Simulation summary

Hf2 S6 V1 [R-3], at p = 2 GPa
functional: vdW-DF2
net magnetic moment: 0.12 μB per atom

Co2 Fe1 Zn1 [Fm-3m]
functional: HISS
net magnetic moment: 1.70 μB per atom

KRbNaHoF6 [P42/mmc]
functional: r2SCAN meta-GGA
net magnetic moment: 0.40 μB per atom

Mo2 Nb1 O6 Ti1 [R3], at p = 5 GPa
functional: r2SCAN meta-GGA
net magnetic moment: 0.30 μB per atom